Computed values

Formula, Case, Theory, Outward z-displacement of AsS at time 15.08 fs [Å], Outward z-displacement of AsS at time 31.75 fs [Å], Outward z-displacement of AsS at time 52.81 fs [Å], Outward z-displacement of AsS at time 78.18 fs [Å], Outward z-displacement of AsS at time 112.15 fs [Å], Outward z-displacement of AsS at time 150.37 fs [Å]
"GaAs(100)-(2×2), ending in As-S pairs", "recoil ejection of AsS from the surface, kick along the outward normal to the group AsS as a whole with ligands that it shared with its neighbours, which has 2 As-Ga and 2 S-Ga bonds to the surface and whose As is outermost, 1.28 nm² cell at 0 K, one trajectory after a recoil of 7.787 eV", r²SCAN molecular dynamics, 0.550, 1.07, 1.58, 2.03, 2.53, 3.01